First-principles data

Ti$_{3}$Rh$_{6}$Sn$_{2}$Ge (Immm, no. 71) by LDA (VWN) (remark: doubtful: it includes the strain energy of another functional's geometry) -> enthalpy of mixing ΔH$_{mix}$ from the I4/mmm end members TiRh$_{2}$Sn and TiRh$_{2}$Ge -1.023 meV atom⁻¹